First-principles data

Within HSE06 ΔSCF on r2SCAN+rVV10 geometries, a Ge atom (in Cl3Ge; bonded to 3 Cl, and to 3 O of the surface) of reacted GeCl4 (split into Cl3Ge (on Hf and O) and Cl (on Hf)) on hydroxylated monoclinic HfO2(-111), with 2.3 terminal OH and 2.3 bridging OH per nm² (coverage 0.76 per nm²) (remark: its lab check passed, but had no case like this; a 3p hole stands in for the 3d one; other products may be lower) is found to have a Ge 3d5/2 core-level binding energy (CLBE, from the surface's pre-adsorption vacuum level, aligned to one measured peak) of 36.99 eV.